First-principles data

AlNiPdTi (F-43m, no. 216) | DFT (LDA) | lowest ω_opt(Γ) (< 0 if imaginary) 85.95 cm⁻¹